Simulation summary

| formula | space group | functional | E_f [eV/atom] |
|---|---|---|---|
| MnRh2In5 | P-1, no. 2 | PBE | -0.15 |